DFT results

ScMgPt2Al (space group I-4m2)
functional: PBEsol
formation energy: -0.8 eV/atom

Zn2Hg2SSeTe2 (space group Fmm2)
functional: PBEsol
formation energy: -0.3 eV/atom

Ag2CdPbTe4 (space group I-42m)
functional: PET-OMat-S (machine-learned potential)
formation energy: -0.2 eV/atom

TaAlSi (space group Fdd2)
functional: LDA
formation energy: -0.4 eV/atom

TaNbMo2 (space group P4/mmm)
functional: r²SCAN
formation energy: -0.2 eV/atom

Pb2TiSnO6 (space group P4mm)
functional: PBEsol
formation energy: -1.9 eV/atom

CdHfAs2 (space group R-3m)
functional: PBEsol
formation energy: -0.4 eV/atom

SrAgSn (space group P63/mmc)
functional: optB86b-vdW
formation energy: -0.5 eV/atom

NbWTi2C4 (space group R3m)
functional: r²SCAN
formation energy: -0.7 eV/atom

Cd2HgSeTe2 (space group Cm)
functional: r²SCAN
formation energy: -0.5 eV/atom

LaGaOSe2 (space group Pbcm)
functional: PBEsol
formation energy: -1.8 eV/atom

hexagonal Li3P (space group P63/mmc)
functional: HSE06
formation energy: -0.8 eV/atom

I4Br3F (space group Imm2)
functional: rVV10
formation energy: -0.6 eV/atom

Mg2NbAg3 (space group P4/mmm)
functional: BEEF-vdW
formation energy: 0.0 eV/atom

Ti2Te (space group P63/mmc)
functional: r²SCAN
formation energy: -0.3 eV/atom

AlPtNiZn (space group I-4m2)
functional: LDA
remark: doubtful: it includes the strain energy of another functional's geometry
formation energy: -0.6 eV/atom

TaNiCuAl (space group F-43m)
functional: MACE-MPA-0 (machine-learned potential)
formation energy: -0.3 eV/atom

Ni8AgAu (space group P2/m)
functional: r²SCAN
formation energy: 0.2 eV/atom

Mg2HfPt3 (space group P4/mmm)
functional: PBEsol
formation energy: -0.9 eV/atom

BaSc2Ag3 (space group P4/mmm)
functional: r2SCAN+SOC
formation energy: -0.2 eV/atom

Ir2InCd (space group P4/mmm)
functional: RPA@r2SCAN
formation energy: 0.0 eV/atom

Ag4SnSb (space group P4/mmm)
functional: r²SCAN
formation energy: 0.1 eV/atom

SrGeTa2O8 (space group C2/m)
functional: PBEsol
formation energy: -2.6 eV/atom

BiSbSeTe2 (space group P2/m)
functional: SCAN+rVV10
formation energy: -0.2 eV/atom